## Ta3N5 in non-crystalline form, one He atom, at one cell's bottleneck, in a ring of 4 Ta and 4 N atoms, centred 1.66 Å from the nearest atom of the undisturbed glass, closest contact He to N 1.94 Å
r2SCAN+rVV10 results
remark: not checked against measurements; a learned potential made the glass; counted from a lower form of the glass
barrier to diffusion (highest point of the easiest path through the glass, relative to the lowest site): 1.64 eV

## LaAlO3 in non-crystalline form, one N2 molecule
r2SCAN+rVV10 results
remark: not checked against measurements; a learned potential made the glass; in some cells a lower path may be missing, or the gas only turns or shifts at the saddle, or one of the path's saddles is unconfirmed, so the barrier may be too low, or what the saddle joins is unconfirmed, or the barrier is only a lower bound for its path, or counted from a lower form of the glass, or the top is approximate, as no saddle converged
barrier to diffusion (highest point of the easiest path through the glass, relative to the lowest site, median over 5 cells): 2.29 eV
barrier to diffusion with zero-point energy (highest point of the easiest path through the glass, relative to the lowest site, median over 5 cells): 2.29 eV

## Si40O70 model of amorphous SiOₓ with x = 1.75, one He atom
r2SCAN+rVV10 results
remark: not checked against measurements; the glass is a bond-switching model; in some cells a structure isn't fully relaxed
barrier to diffusion (highest point of the easiest path through the glass, relative to the lowest site, median over 5 cells): 0.26 eV
barrier to diffusion with zero-point energy (highest point of the easiest path through the glass, relative to the lowest site, median over 5 cells): 0.29 eV

## Al2SiO5 in non-crystalline form, one Kr atom, at one cell's bottleneck, in a ring of 5 Al, 1 Si and 6 O atoms, centred 1.09 Å from the nearest atom of the undisturbed glass, closest contact Kr to Al 2.42 Å
rev-vdW-DF2 on r2SCAN+rVV10 geometries results
remark: not checked against measurements; a learned potential made the glass; bonds of the glass change; counted from a lower form of the glass
barrier to diffusion (highest point of the easiest path through the glass, relative to the lowest site): 4.09 eV

## amorphous La2Si2O7, one H2O molecule, at one cell's bottleneck, in a ring of 2 La, 3 Si and 5 O atoms, centred 1.29 Å from the nearest atom of the undisturbed glass, closest contact H to O 1.82 Å
r2SCAN+rVV10 results
remark: not checked against measurements; a learned potential made the glass; bonds of the glass change; for the intact gas, which may also react with the glass; a lower path may be missing; counted from a lower form of the glass
barrier to diffusion (highest point of the easiest path through the glass, relative to the lowest site): 2.13 eV

## Nb2O5 in non-crystalline form, one triplet O2 molecule
rev-vdW-DF2 on r2SCAN+rVV10 geometries results
remark: not checked against measurements; a learned potential made the glass; the search can miss sites where the gas takes an electron or reacts; in some cells what the saddle joins is unconfirmed, or the top is approximate, as no saddle converged, or a lower path may be missing, or counted from a lower form of the glass
barrier to diffusion (highest point of the easiest path through the glass, relative to the lowest site, median over 5 cells): 1.76 eV